rVV10 run on Hf₃Zr₂SSe₉ in Cm, No. 8, two-dimensional (2D) nanosheet, number of layers: 2 finished: electron affinity (EA) = 5.22 eV
HSE06 hybrid DFT run on KCdAs in P4/nmm, No. 129 finished: theoretical Eg (direct) = 0.832 eV